{"formula": "monoclinic Ni₃Au₃Sn₂", "sg": "Pm", "xc": "LDA", "density of states within about 0.2 eV of the Fermi energy [states/eV per atom]": 0.481}